| Compound | Space group | Case | Theory | Volume per atom [Å³ per atom] |
|---|---|---|---|---|
| hexagonal LaYO3 (lanthanum yttrium oxide) | P-6m2, no. 187 | -0.8% biaxial strain parallel to (0001) | DFT-r2SCAN | 20.4 |